Calculated properties

Crystal, Symmetry, Method, Result
HfAuGe2, #129, DFT (r2SCAN), average net Bader charge per Hf atom 1.59 e; average net Bader charge per Au atom -0.52 e; average net Bader charge per Ge atom -0.54 e
Cs2ReBrCl5, #107, r2SCAN+rVV10, average net Bader charge per Cs atom 0.87 e; average net Bader charge per Re atom 1.77 e; average net Bader charge per Br atom -0.52 e; average net Bader charge per Cl atom -0.60 e
TiVB, #63, DFT (r2SCAN), average net Bader charge per Ti atom 1.35 e; average net Bader charge per V atom -0.11 e; average net Bader charge per B atom -1.24 e
LiTi2O4, #12, r2SCAN+U, average net Bader charge per Li atom 0.90 e; average net Bader charge per Ti atom 2.20 e; average net Bader charge per O atom -1.33 e
Sr2Ag3Au, #69, DFT (r2SCAN), average net Bader charge per Sr atom 1.41 e; average net Bader charge per Ag atom -0.60 e; average net Bader charge per Au atom -1.01 e
Y5Te, #123, DFT (r2SCAN), average net Bader charge per Te atom -1.58 e
SrGdCuSe3, #62, r2SCAN+rVV10, average net Bader charge per Sr atom 1.53 e; average net Bader charge per Gd atom 1.83 e; average net Bader charge per Cu atom 0.28 e; average net Bader charge per Se atom -1.21 e
LiDyZrS4, #74, DFT (r2SCAN), average net Bader charge per Li atom 0.90 e; average net Bader charge per Dy atom 1.96 e; average net Bader charge per Zr atom 2.24 e; average net Bader charge per S atom -1.28 e